First-principles data

| crystal | space group | functional | result |
|---|---|---|---|
| Hf2 Mg2 N5 V1 | C2/m | r²SCAN | density 8.21 g/cm³; energy above competing phases 55 meV/atom; cohesive energy 6.04 eV/atom |
| KAgF4 | Cmcm | HSE | net moment 0.00 μB per atom |
| Cr2SiO6 | P42/mnm | HSE | net moment 0.00 μB per atom |
| Ba2In2SnN4 | C2/m | r²SCAN | largest atomic moment 0.24 μB; magnetisation 0.00 T; size of the spin polarisation at Fermi level 0.00 % |
| Bi2 Co2 Pd1 | I4/mmm | r²SCAN | volume 19.0 Å³ per atom |
| O2 Sc1 Sn1 | R-3m | r²SCAN | density 5.46 g/cm³; energy above competing phases 124 meV/atom; cohesive energy 5.88 eV/atom; states at Fermi level 0.10 per eV per atom |
| Pd2Pt2In | C2/c | r²SCAN | shear modulus 47 GPa; Young's modulus 130 GPa |
| NiScRhO5 | P21/c | r2SCAN+U | energy of formation -1.84 eV per atom |